Calculated properties

According to HSE06 on r²SCAN geometries, an In atom (bonded to 5 O; 3.87 Å from the defect) at an O vacancy holding one H (charge +1; as H on metal; the missing O was bonded to 3 In; nearest metals In at 2.0 Å, In at 2.3 Å, In at 2.3 Å, Zn at 3.0 Å and In at 3.4 Å) in a-In-Zn-O (cation ratio In:Zn = 5:1) (remark: such values missed their lab check, which had only other elements; a learned potential made the glass) has a nuclear quadrupole interaction constant C_Q(¹¹⁵In) of 180 MHz.
According to HSE06 on r²SCAN geometries, an In atom (bonded to 6 O; 3.07 Å from the defect) at interstitial H (charge -1; as H on metal; nearest metals Ga at 1.6 Å, In at 2.0 Å, In at 3.1 Å, In at 3.3 Å and In at 3.4 Å) in In-Ga-Zn oxide (amorphous, 4:1:1 metal atomic ratio) (remark: such values missed their lab check, which had only other elements; a learned potential made the glass; usually not the lowest form at this charge; includes a lasting rearrangement of the glass) has a nuclear quadrupole interaction constant C_Q(¹¹⁵In) of 168 MHz.
At the LAK on r²SCAN geometries level, an In atom (bonded to 6 O; 3.26 Å from the defect) at interstitial H (charge +1; as a hydroxyl; nearest metals In at 2.5 Å, In at 2.7 Å, In at 2.7 Å, In at 2.8 Å and In at 2.9 Å) in a-In-Ga-O (cation ratio In:Ga = 2:1) (remark: such values missed their lab check, which had only other elements; a learned potential made the glass) shows a nuclear quadrupole interaction constant C_Q(¹¹⁵In) of 206 MHz.
According to r²SCAN, an In atom (bonded to 6 O at 2.08 to 2.35 Å) in In-Ga-Zn oxide (amorphous, 5:1:6 metal atomic ratio) (sample 7, generated by quenching, no defect introduced) (remark: such values missed their lab check, which had only other elements; a learned potential made the glass) has a nuclear quadrupole interaction constant C_Q(¹¹⁵In) of -199 MHz and an asymmetry η_Q of the quadrupole coupling tensor of 0.40.